crystal	system	method	remark	intrinsic-atomic-orbital (IAO) charge of O (ground state) [e]
HfO2 on Ge(001)	O atom (bonded to 2 Hf at 1.94 to 1.98 Å with an angle of 165°; 3.3 Å from the defect's centre; 2.3 Å into the amorphous HfO2 from the interface) at a Ge dangling bond (backed by two Ge and one O) with added F (charge 0; 0.2 Å into the amorphous HfO2 from the interface) in a stack	HSE	one small model of the interface	-0.76
SiO₂-covered GaN(1-100)	O atom (bonded to 3 Si at 1.78 to 1.82 Å; 4.5 Å from the defect's centre; 5.6 Å into the amorphous SiO2 from the interface) at an O vacancy (charge +2; 4.3 Å into the amorphous SiO2 from the interface) in a stack	HSE	one small model of the interface	-0.84
non-crystalline HfO₂ layer over a non-crystalline SiO₂ underlayer	O atom (bonded to 2 Si at 1.59 to 1.64 Å with an angle of 124°; 2.7 Å from the defect's centre; 2.2 Å into the amorphous SiO2 from the interface) at an O vacancy with added 2 F (charge 0; 0.5 Å into the amorphous HfO2 from the interface) in a stack	HSE	one small model of the interface; includes a wider rearrangement of the stack	-0.91
amorphous ZrO2 on amorphous Al2O3	O atom (bonded to 1 Al at 1.77 Å and 3 Zr at 2.00 to 2.72 Å; 2.2 Å from the defect's centre; 0.3 Å into the amorphous ZrO2 from the interface) at an O vacancy (charge 0; 0.5 Å into the amorphous Al2O3 from the interface) in a stack	HSE	one small model of the interface	-0.82
Ge(001)–GeO₂ interface model 2	O atom (bonded to 2 Ge at 1.73 to 1.78 Å with an angle of 125°; 3.7 Å from the defect's centre; 1.7 Å into the amorphous GeO2 from the interface) at a Ge dangling bond (backed by three Ge) (charge -1; 0.3 Å into the amorphous GeO2 from the interface) in a stack	HSE	one small model of the interface	-0.83
a-SiO₂/a-InGaZnO₄ stack (model 2)	O atom (bonded to 1 O at 1.19 Å; 2.4 Å from the defect's centre; 2.4 Å into the amorphous InGaZnO4 from the interface) at a Ga vacancy with added H (charge +2; spin moment 2 μB; 2.2 Å into the amorphous InGaZnO4 from the interface) in a stack	HSE	one small model of the interface; includes a wider rearrangement of the stack; atoms move off their sites	0.01
HfO₂/SiO₂ gate stack on Si₀.₅Ge₀.₅(001) biaxially strained to Si	O atom (bonded to 2 Si at 1.67 to 1.69 Å and 1 Hf at 2.48 Å; 0.6 Å into the amorphous SiO2 from the SiO2/HfO2 interface nearest the channel's lower face) in a stack	HSE	one small model of the interface; the alloy is an ordered stand-in	-0.91
HfO₂/SiO₂ bilayer on (110) silicon	O atom (bonded to 2 Si at 1.68 to 1.75 Å and 1 Hf at 2.20 Å; 4.4 Å from the defect's centre; 1.9 Å into the amorphous SiO2 from the SiO2/HfO2 interface nearest the channel's upper face) at an O vacancy (charge +2; 0.6 Å into the amorphous SiO2 from the SiO2/HfO2 interface nearest the channel's upper face) in a stack	HSE	one small model of the interface; includes a wider rearrangement of the stack	-0.86
non-crystalline HfO₂ layer over a non-crystalline Al₂O₃ underlayer	O atom (bonded to 4 Hf at 2.06 to 2.51 Å; 2.6 Å from the defect's centre; 4.3 Å into the amorphous HfO2 from the interface) at an O vacancy (charge -2; spin moment 2 μB; 5.1 Å into the amorphous HfO2 from the interface) in a stack	HSE	one small model of the interface; includes a wider rearrangement of the stack	-0.77
non-crystalline Al₂O₃ layer over a non-crystalline SiO₂ underlayer	O atom (bonded to 1 Si at 1.63 Å and 2 Al at 1.84 to 2.15 Å; 2.7 Å from the defect's centre; 0.3 Å into the amorphous SiO2 from the interface) at an O vacancy with added 2 H (charge 0; 1.3 Å into the amorphous Al2O3 from the interface) in a stack	HSE	one small model of the interface	-0.91